DFT results

* AlN(0001) with three F for every four top Al atoms, recoil ejection of AlF from the surface, individual trajectory after a 13.59 eV surface-normal kick toward the vacuum on AlF as a whole, linked to the slab by 3 Al–N bonds, its Al located 1.67 Å below the uppermost atom, 1.00 nm² cell at 0 K: r²SCAN molecular dynamics magnetic moment within the AlF's atomic spheres (at 7.2 fs) 0.00 μB, magnetic moment within the AlF's atomic spheres (at 14.85 fs) 0.00 μB, magnetic moment within the AlF's atomic spheres (at 23.82 fs) 0.00 μB, magnetic moment within the AlF's atomic spheres (at 36.22 fs) 0.00 μB, magnetic moment within the AlF's atomic spheres (at 55.01 fs) 0.23 μB, magnetic moment within the AlF's atomic spheres (at 77.46 fs) 0.01 μB